Simulation summary

With DFT-r2SCAN, we obtain for Na2GeO3 [Cmc21] (at 600 K) a percentage ratio of third-order to harmonic forces under classical thermal sampling of 26, a percentage contribution of four-phonon processes to the scattering of heat-carrying phonons of 18 and a percentage contribution of tunneling to thermal conductivity of 21.
Calculations on tungsten sulfide selenide [P-3m1, trigonal] (at 600 K) with r2SCAN+rVV10 yield a cutoff frequency for 50% of the phonon heat transport of 77 1/cm and a cutoff frequency for 90% of the phonon heat transport of 119 1/cm.
With r2SCAN and HSE06, we obtain for BaCaCoN2 [C2/m] a strongest IR peak position of 500 1/cm, an absolute infrared intensity of the most intense band of 3389 km/mol, a sum of IR intensities of 6415 km/mol and a maximum polar-mode LO frequency ω_LO of 734 1/cm.
With DFT-r2SCAN, we obtain for HgCdO2 [C2/m] a position of the strongest Raman peak of 644 1/cm, an area fraction of the most intense Raman line in per cent of 77, a scattering efficiency of the strongest Raman-active phonon of 2700 ×10⁻⁹ per cm per sr, a Raman scattering efficiency integrated over the whole spectrum of 3500 ×10⁻⁹ per cm per sr and an average electronic dielectric constant of 5.13.
Calculations on BaSc2F8 [C2] with DFT-r2SCAN (remark: signs depend on the cell's orientation) yield a piezoelectric stress coefficient e14 of -0.48 C/m2, a piezoelectric stress coefficient e16 of 0.14 C/m2, a piezoelectric stress coefficient e21 of 0.18 C/m2, a piezoelectric stress coefficient e22 of 0.63 C/m2, a piezoelectric stress coefficient e23 of 0.08 C/m2 and a piezoelectric stress coefficient e25 of -0.13 C/m2.
Calculations on NiCu2O4 [C2/c, monoclinic] with r2SCAN+U yield a specific heat at constant volume at 298 K of 0.523 J/(g K).
Calculations on BaB2S6 [Cmce, orthorhombic] with DFT-r2SCAN yield a static dielectric constant κ of 10.
With r2SCAN+U, we obtain for CrGeWO6 [P4_2nm, tetragonal] (at 300 K) a κ_L along a in a single 100 nm grain of 12 W/(m K), a lattice thermal conductivity along the b axis within a single 100 nm grain of 12 W/(m K) and a c-axis lattice thermal conductivity of a single 100 nm grain of 10 W/(m K).